First-principles data

| Crystal | Case | Method | Remark | Result |
|---|---|---|---|---|
| conversion of the ring substituent C(C)(CH3) to C(C)(CH2) in adsorbed cyclo[C(C(C)(CH3))CHCHC(CH2)CHCH] by O*, with formation of OH*, on Ru(0001) | - | harmonic transition-state theory on optB88-vdW//rev-vdW-DF2 | the same calculation in rev-vdW-DF2 missed its lab check on barriers; the barrier may be too low, as DFT didn't follow the whole path | log10 of the forward rate coefficient in s⁻¹ per surface site at 200 °C, for unit coverages of the reactants -2.3; log10 of the forward rate coefficient in s⁻¹ per surface site at 300 °C, for unit coverages of the reactants 0.4; log10 of the forward rate coefficient in s⁻¹ per surface site at 400 °C, for unit coverages of the reactants 2.3; log10 of the reverse reaction rate per site in s⁻¹ at unit coverages and 300 °C 7.3 |
| elementary step *SiOC(CH3)(CHC(CH3)(O)) → *acac + *Si over Ir(111) | acac: acetylacetonate | harmonic transition-state theory on optB88-vdW//rev-vdW-DF2 | the same calculation in rev-vdW-DF2 missed its lab check on barriers | log10 of the rate constant of the forward reaction in s⁻¹ at 200 °C 6.5; log10 of the rate constant of the forward reaction in s⁻¹ at 300 °C 7.6; log10 of the rate constant of the forward reaction in s⁻¹ at 400 °C 8.4; log10 of the reverse reaction rate per site in s⁻¹ at unit coverages and 300 °C 10.0 |
| reaction Mo(C6H6)* + O* → Mo(cyclo[CCHCHCHCHCH])* + OH* on Mo(321) | - | harmonic transition-state theory on RPBE//rev-vdW-DF2 | the barrier may be far too high, as the path may not begin at the reactant's lowest pose | log10 of the forward rate coefficient in s⁻¹ per surface site at 200 °C, for unit coverages of the reactants 1.1; log10 of the forward rate coefficient in s⁻¹ per surface site at 300 °C, for unit coverages of the reactants 3.2; log10 of the forward rate coefficient in s⁻¹ per surface site at 400 °C, for unit coverages of the reactants 4.7; log10 of the reverse reaction rate per site in s⁻¹ at unit coverages and 300 °C 5.4 |
| surface reaction Mo(NH3)Br(ads) → Mo(NH2)Br(ads) + H(ads) on the Mo/N-terminated (001) plane of β-Mo2N | - | harmonic transition-state theory on RPBE//rev-vdW-DF2 | - | log10 of the rate constant of the forward reaction in s⁻¹ at 200 °C 3.5; log10 of the rate constant of the forward reaction in s⁻¹ at 300 °C 4.9; log10 of the rate constant of the forward reaction in s⁻¹ at 400 °C 5.9 |
| the reaction H2O* + Cl* → HCl* + OH* on Al/Ni-terminated NiAl(110) | - | harmonic transition-state theory on r2SCAN+rVV10//rev-vdW-DF2 | the same calculation in rev-vdW-DF2 missed its lab check on barriers; a lower minimum lies just before the saddle | log10 of the forward rate coefficient in s⁻¹ per surface site at 200 °C, for unit coverages of the reactants 4.6; log10 of the forward rate coefficient in s⁻¹ per surface site at 300 °C, for unit coverages of the reactants 6.2; log10 of the forward rate coefficient in s⁻¹ per surface site at 400 °C, for unit coverages of the reactants 7.3 |
| Ti(CH3)Cl3* + SiH3* → Ti(CH3)Cl2* + SiH3Cl* step on the (111) surface of C54-phase TiSi2 with Si termination | - | harmonic transition-state theory on optB88-vdW//rev-vdW-DF2 | the same calculation in rev-vdW-DF2 missed its lab check on barriers | log10 of the forward rate coefficient in s⁻¹ per surface site at 200 °C, for unit coverages of the reactants 0.8; log10 of the forward rate coefficient in s⁻¹ per surface site at 300 °C, for unit coverages of the reactants 2.9; log10 of the forward rate coefficient in s⁻¹ per surface site at 400 °C, for unit coverages of the reactants 4.4 |
| decomposition of adsorbed SiClN(C(CH3)(NCH3))(CH3) to adsorbed N,N'-dimethylacetamidinate and adsorbed SiCl over Si-terminated NiSi2(111) | Me-amd: N,N'-dimethylacetamidinate | harmonic transition-state theory on RPBE//rev-vdW-DF2 | - | log10 of the rate constant of the forward reaction in s⁻¹ at 200 °C 4.2; log10 of the rate constant of the forward reaction in s⁻¹ at 300 °C 5.8; log10 of the rate constant of the forward reaction in s⁻¹ at 400 °C 6.9; log10 of the reverse reaction rate per site in s⁻¹ at unit coverages and 300 °C 4.6 |
| the reaction Ti(CH3CH(CH2)CH3)Br3* + H* → TiBr3* + CH3CH(CH3)CH3* on Al-terminated γ-TiAl(110) | - | harmonic transition-state theory on rev-vdW-DF2 | this method missed its lab check on barriers; a much lower path may exist | log10 of the forward rate coefficient in s⁻¹ per surface site at 200 °C, for unit coverages of the reactants -0.2; log10 of the forward rate coefficient in s⁻¹ per surface site at 300 °C, for unit coverages of the reactants 2.2; log10 of the forward rate coefficient in s⁻¹ per surface site at 400 °C, for unit coverages of the reactants 3.9; log10 of the reverse reaction rate per site in s⁻¹ at unit coverages and 300 °C 0.7 |
| the reaction CH3I* → CH3* + I* on Al-terminated Al3Ta(110) | - | harmonic transition-state theory on rev-vdW-DF2 | this method missed its lab check on barriers | log10 of the rate constant of the forward reaction in s⁻¹ at 200 °C 7.4; log10 of the rate constant of the forward reaction in s⁻¹ at 300 °C 8.3; log10 of the rate constant of the forward reaction in s⁻¹ at 400 °C 9.0; log10 of the reverse reaction rate per site in s⁻¹ at unit coverages and 300 °C -6.3; log10 of the fraction of gas-phase collisions with the surface that lead to reaction at 300 °C -2.8 |
| bond scission of adsorbed NH2NH that gives NH2N* and H* on rhodium (211) | - | harmonic transition-state theory on optB88-vdW//rev-vdW-DF2 | the same calculation in rev-vdW-DF2 missed its lab check on barriers | log10 of the rate constant of the forward reaction in s⁻¹ at 200 °C 4.3; log10 of the rate constant of the forward reaction in s⁻¹ at 300 °C 6.2; log10 of the rate constant of the forward reaction in s⁻¹ at 400 °C 7.6; log10 of the reverse reaction rate per site in s⁻¹ at unit coverages and 300 °C 3.5 |
| cleavage of hydrogen from surface-bound CHNH, with HCN and H both staying adsorbed, on RuAl(100) terminated by aluminum | - | harmonic transition-state theory on optB88-vdW//rev-vdW-DF2 | the same calculation in rev-vdW-DF2 missed its lab check on barriers; a much lower path may exist | log10 of the rate constant of the forward reaction in s⁻¹ at 200 °C -4.3; log10 of the rate constant of the forward reaction in s⁻¹ at 300 °C -1.2; log10 of the rate constant of the forward reaction in s⁻¹ at 400 °C 1.0; log10 of the reverse reaction rate per site in s⁻¹ at unit coverages and 300 °C 1.0 |
| the reaction star-C4* → CCC* + C* on Ru/Si-terminated CsCl-type RuSi(110) | star-C4: three bare carbon atoms around a fourth | harmonic transition-state theory on optB88-vdW//rev-vdW-DF2 | the same calculation in rev-vdW-DF2 missed its lab check on barriers | log10 of the rate constant of the forward reaction in s⁻¹ at 200 °C 1.0; log10 of the rate constant of the forward reaction in s⁻¹ at 300 °C 3.2; log10 of the rate constant of the forward reaction in s⁻¹ at 400 °C 4.8; log10 of the reverse reaction rate per site in s⁻¹ at unit coverages and 300 °C 2.6 |
| reaction Ti(N(CH3)2)3(NH2)(Cp)* → Ti(HN(CH3)2)(N(CH3)2)2Cp(NH)* on N/Ti-terminated TiN(100) | - | harmonic transition-state theory on rev-vdW-DF2 | this method missed its lab check on barriers; further bonds break past the saddle | log10 of the rate constant of the forward reaction in s⁻¹ at 200 °C 3.8; log10 of the rate constant of the forward reaction in s⁻¹ at 300 °C 5.9; log10 of the rate constant of the forward reaction in s⁻¹ at 400 °C 7.4; log₁₀ of the backward rate constant kb (s⁻¹) at 300 °C -2.8 |
| splitting of adsorbed SiBr2Cl into adsorbed SiBr2 and one chlorine adatom on the silicon-terminated (10-11) plane of hexagonal MoSi2 | - | harmonic transition-state theory on RPBE//rev-vdW-DF2 | the surface itself rearranges | log10 of the rate constant of the forward reaction in s⁻¹ at 200 °C 9.6; log10 of the rate constant of the forward reaction in s⁻¹ at 300 °C 10.2; log10 of the rate constant of the forward reaction in s⁻¹ at 400 °C 10.6; log10 of the reverse reaction rate per site in s⁻¹ at unit coverages and 300 °C 3.4 |
| bond scission of adsorbed SiHCH3 that gives CH3* and SiH* on the Si-terminated (110) surface of Mo3Si | - | harmonic transition-state theory on rev-vdW-DF2 | this method missed its lab check on barriers | log10 of the rate constant of the forward reaction in s⁻¹ at 200 °C 0.8; log10 of the rate constant of the forward reaction in s⁻¹ at 300 °C 2.8; log10 of the rate constant of the forward reaction in s⁻¹ at 400 °C 4.2; log10 of the reverse reaction rate per site in s⁻¹ at unit coverages and 300 °C 5.2 |
| acetylacetonate transfer from adsorbed Al(CH3CH(CH2)CH3)(acac) to the Al/Sc-terminated Al3Sc(111) surface leaving adsorbed Al(CH3CH(CH2)CH3) | acac: acetylacetonate | harmonic transition-state theory on RPBE//rev-vdW-DF2 | DFT didn't follow the whole path | log10 of the rate constant of the forward reaction in s⁻¹ at 200 °C 7.8; log10 of the rate constant of the forward reaction in s⁻¹ at 300 °C 8.7; log10 of the rate constant of the forward reaction in s⁻¹ at 400 °C 9.3; log10 of the reverse reaction rate per site in s⁻¹ at unit coverages and 300 °C 4.9 |